Computed values

crystal & space group & system & method & remark & work function [eV] & lab value \\
\hline
PrAg2Si2 & I4/mmm & (100) surface, 4.2 Å film & r2SCAN meta-GGA & - & 3.82 & - \\
FeSi-type osmium monosilicide(0 0 1) surface & P213 & film thickness 9.6 Å & DFT (PBE) & - & 4.89 & - \\
SnSTe & P3m1 & sheet, 3 layers & PBE+D3(BJ) & doubtful & 4.78 & - \\
CdSnSb2(11-20) surface & P3m1 & film thickness 6.9 Å & optB88-vdW & - & 4.77 & - \\
Ag (silver) & Fm-3m & (1 1 1)-oriented surface, film thickness 7.2 Å & DFT (PBE) & - & 4.59 & work function = 4.53 eV (single crystal, (111) face, recommended from several methods) \\
B2 W0.5Mo0.5(1 1 0) surface & Pm-3m & film thickness 6.7 Å & DFT (PBEsol) & - & 4.89 & - \\
RuCoSi2 & P4/mmm & (110) surface, 8.2 Å film & DFT (PBE) & - & 4.71 & - \\
CrP & - & (100) film, about 8 Å thick & DFT (PBEsol) & - & 4.97 & - \\